First-principles data

At the r2SCAN level, BiAlO3 in R3m shows a net magnetization of 0.00 μ_B/atom.
According to r2SCAN, AlB2-type BaGa2 has a net magnetization of 0.00 μ_B/atom.
At the HSE06 level, RbClO4 in F-43m shows a net magnetization of 0.00 μ_B/atom.
According to r2SCAN, ScHf3C4 in Pm-3m has a net magnetization of 0.00 μ_B/atom.